Simulation summary

Formula, Symmetry, Theory, Crystal density [g/cm3], Energy above the convex hull of competing phases [meV per atom], Crystal binding energy relative to isolated atoms [eV/atom]
rhombohedral Ca4TeSe3, No. 160, r²SCAN, 2.92, 312, 4.19
Ag2CdSiS4, Pc, r²SCAN, 4.51, -16, 3.48